## bare Ir(111) surface, surface Ir atom (bonded to 9 Ir, and to Co of the adsorbate; level with the adsorbate-free surface's top heavy atom; one of 3 alike) beside reacted CoCp(CO)2 (split into C5H5Co (on Ir) and 2 × CO (on Ir)), 0.98 nm⁻² coverage
r2SCAN ΔSCF on r2SCAN+rVV10 geometries results
remark: its lab check passed, but had no case like this; other products may be lower
binding energy of the Ir 4f7/2 photoemission line (zero at the Fermi level, calibrated using one measured line): 60.45 eV
Ir 4f7/2 core-level shift with respect to the substrate line: -0.35 eV
initial-state part of BE(Ir 4f7/2) − BE(substrate Ir 4f7/2): -0.36 eV
relaxation contribution to the Ir 4f7/2 chemical shift with respect to the substrate peak: 0.01 eV